DFT-HSE06 predicts that O_i point defect near the interface of a-Al₂O₃ on a-InGa₃Zn₂O₈ (located 0.2 Å from interface 1 within a-Al₂O₃, at q = +1 bonded to 1 Ga + 1 O, at q = -2 bonded to 2 Ga + 1 Zn) (remark: one site in one model; its depth differs with its charge; this method missed its lab check) has an isotropic O-17 hyperfine coupling constant of the atom with the largest spin density, charge state -1 of -71.8 MHz.